Calculated properties

r2SCAN gives the Ru(0001)/NiAl(110) junction between hcp Ru and CsCl-type NiAl (layers bottom-up, 11:6 surface cells, max. strain 1.7%, close-packed directions parallel) (remark: an idealized interface) a d_⊥ between lower Ru and upper NiAl of 2.19 angstrom, a shortest interfacial Ru–Al bond length, lower Ru to upper NiAl of 2.53 angstrom and a shortest interfacial Ru–Ni bond length, lower Ru to upper NiAl of 2.55 angstrom.

r2SCAN gives the metal stack of fcc Cu(111), 7 atomic planes of hexagonal close-packed Ru(0001), and fcc Cu(111) (layers given from bottom to top, coincidence supercell of 13:12:13 surface cells, strain ≤ 1.8%, close-packed directions rotated by 16° then 16° from one crystal to the next, both leads in the same orientation) (remark: an idealized interface) a d_interlayer (Ru/top Cu) of 2.29 angstrom and a minimum Ru–Cu distance between the Ru and the top Cu of 2.46 angstrom.

r2SCAN gives the fcc Rh(001) / 4 atomic planes of rock-salt TiN(001) / fcc Rh(001) junction (stack listed bottom to top, 5:4:5 surface unit cells, maximum strain 0.3%, twist between close-packed rows of successive crystals 27° then 27°) (remark: an idealized interface) an interface spacing between TiN and the top Rh of 2.27 angstrom, a minimum N–Rh separation across the TiN/upper Rh interface of 2.14 angstrom and a minimum Ti–Rh separation across the TiN/upper Rh interface of 2.48 angstrom.

r2SCAN predicts that the C54 TiSi2(001) / 4 atomic planes of hcp Ti(0001) / bcc Mo(110) junction (bottom to top, 7:19:21 surface-cell matching, strain up to 2.9%, close-packed rows rotated by 11° then 0° from one crystal to the next, a < b < c) (remark: an idealized interface; a lower structure may exist) has an interlayer spacing (between the lower TiSi2 and the Ti) of 2.13 Å, a shortest Si–Ti distance across the interface between the lower TiSi₂ and the Ti layer of 2.49 angstrom and a shortest Ti-Ti distance (between the lower TiSi2 and the Ti) of 2.64 Å.

r2SCAN gives the fcc Au(111) / bcc W(110) junction (layers bottom-up, 14:15 surface cells, max. strain 1.3%, close-packed directions parallel) (remark: an idealized interface) an interplanar spacing across the interface between the lower Au and upper W crystals of 2.35 angstrom and a shortest Au–W distance across the interface between the lower Au and upper W slabs of 2.77 angstrom.

r2SCAN+rVV10 predicts that the Si-terminated fluorite CoSi2(111) / one sheet of graphene / Si-terminated fluorite CoSi2(111) junction (listed from the bottom up, matched at 3:7:3 surface cells, each crystal's close-packed rows turned from the last one's by 11° then 11°, the two leads aligned, taking the sheet's zigzag rows) (remark: an idealized interface) has an interlayer spacing (between the lower CoSi2 and the graphene) of 3.38 Å and a shortest Si-C distance (between the lower CoSi2 and the graphene) of 3.41 Å.

r2SCAN predicts that the all-bcc Mo(110)/W(110)/Mo(110) junction with 7 atomic layers of W (lowest layer listed first, strain within 0.4%, close-packed rows parallel) (remark: an idealized interface) has a d_interlayer (W/top Mo) of 2.24 angstrom and a minimum W–Mo distance between the W and the top Mo of 2.74 angstrom.

r2SCAN predicts that the Ru(0001)/TaN(001)/Ru(0001) heterostructure (hcp/B1/hcp, 4 atomic planes of TaN) (stack listed bottom to top, 15:10:15 surface unit cells, maximum strain 1.8%, twist between close-packed rows of successive crystals 4° then 4°) (remark: an idealized interface) has a d between underlying ruthenium and TaN of 2.51 angstrom, a nearest-neighbor Ru-N distance (shortest) across the lower TaN/Ru interface of 2.30 angstrom and a nearest-neighbor Ru-Ta distance (shortest) across the lower TaN/Ru interface of 2.45 angstrom.

r2SCAN gives the body-centred cubic W(110) contact with a 7-atomic-layer rocksalt-structure TaN(111) interlayer, N-terminated (stack listed bottom to top, 6:5:6 surface unit cells, maximum strain 1.3%, twist between close-packed rows of successive crystals 19° then 19°) (remark: an idealized interface; a lower structure may exist) a d between underlying tungsten and TaN of 1.68 angstrom, a nearest-neighbor W-N distance (shortest) across the lower TaN/W interface of 2.02 angstrom and a nearest-neighbor W-Ta distance (shortest) across the lower TaN/W interface of 2.80 angstrom.

r2SCAN predicts that the Mo-terminated A15 Mo3Al(001) / 7 atomic planes of Ta-terminated rock-salt TaN(111) / Mo-terminated A15 Mo3Al(001) junction (stack listed bottom to top, 5:15:5 surface unit cells, maximum strain 2.1%, twist between close-packed rows of successive crystals 13° then 13°) (remark: an idealized interface; a lower structure may exist) has a vertical distance between the facing atomic planes of TaN and the Mo₃Al below it of 1.83 angstrom, a closest Al-Ta approach between the lower Mo₃Al and the TaN of 2.74 angstrom, a closest Mo-N approach between the lower Mo₃Al and the TaN of 3.26 angstrom and a closest Mo-Ta approach between the lower Mo₃Al and the TaN of 2.39 angstrom.

r2SCAN predicts that the C11b MoSi2(110) / Si-terminated fluorite NiSi2(111) junction (layers bottom-up, 3:4 surface cells, max. strain 1.5%, close-packed directions parallel) (remark: an idealized interface; a lower structure may exist) has an interlayer spacing (between the lower MoSi2 and the upper NiSi2) of 2.01 Å, a shortest Si-Si distance (between the lower MoSi2 and the upper NiSi2) of 2.38 Å, a minimum distance between Si in the bottom MoSi₂ layer and Ni in the top NiSi₂ layer of 2.33 angstrom, a minimum distance between Mo in the bottom MoSi₂ layer and Si in the top NiSi₂ layer of 2.45 angstrom and a minimum distance between Mo in the bottom MoSi₂ layer and Ni in the top NiSi₂ layer of 2.90 angstrom.

r2SCAN gives the Mo2N (fcc metal with ordered N in half of its octahedral holes)(001) / fcc Ir(111) junction (stack given from the bottom upwards, 6:17 matched surface cells, coherency strain up to 1.6%, azimuthal misorientation 4° between successive crystals' close-packed rows) (remark: an idealized interface; a lower structure may exist) an interlayer spacing (between the lower Mo2N and the upper Ir) of 2.34 Å, a shortest N-Ir nearest-neighbor distance across the Ir-on-Mo₂N interface of 2.78 angstrom and a shortest Mo-Ir nearest-neighbor distance across the Ir-on-Mo₂N interface of 2.45 angstrom.

r2SCAN+rVV10 predicts that the bcc Mo(110) / one sheet of graphene / bcc W(110) junction (listed from the bottom up, matched at 8:11:8 surface cells, strained by up to 2.3%, each crystal's close-packed rows turned from the last one's by 11° then 11°, taking the sheet's zigzag rows) (remark: an idealized interface; a layer is distorted or partly rebuilt) has an interlayer spacing (between the lower Mo and the graphene) of 2.44 Å and a shortest Mo-C distance (between the lower Mo and the graphene) of 2.23 Å.

r2SCAN gives the D513 Ni2Al3(11-20) / 7 atomic planes of Ta-terminated rock-salt TaN(111) / D513 Ni2Al3(11-20) junction (listed bottom to top, 4:16:4 surface-cell match, strain ≤ 2.1%, close-packed rows parallel) (remark: an idealized interface) an out-of-plane separation Δz between the adjoining surfaces of TaN and the upper Ni₂Al₃ of 2.19 angstrom, a shortest N–Al interatomic distance at the upper Ni₂Al₃/TaN interface of 3.53 angstrom, a shortest N–Ni interatomic distance at the upper Ni₂Al₃/TaN interface of 3.32 angstrom, a shortest Ta–Al interatomic distance at the upper Ni₂Al₃/TaN interface of 2.64 angstrom and a shortest Ta–Ni interatomic distance at the upper Ni₂Al₃/TaN interface of 2.51 angstrom.

r2SCAN gives the C11b WSi2(110) / 7 atomic planes of N-terminated rock-salt TaN(111) / C11b WSi2(110) junction (listed from the bottom up, matched at 3:7:3 surface cells, strained by up to 3.4%, each crystal's close-packed rows turned from the last one's by 19° then 19°) (remark: an idealized interface; a layer is distorted or partly rebuilt; a lower structure may exist) an out-of-plane separation Δz between the adjoining surfaces of TaN and the upper WSi₂ of 1.81 angstrom, a shortest N–Si interatomic distance at the upper WSi₂/TaN interface of 1.77 angstrom, a shortest N–W interatomic distance at the upper WSi₂/TaN interface of 1.97 angstrom, a shortest Ta–Si interatomic distance at the upper WSi₂/TaN interface of 2.94 angstrom and a shortest Ta–W interatomic distance at the upper WSi₂/TaN interface of 2.98 angstrom.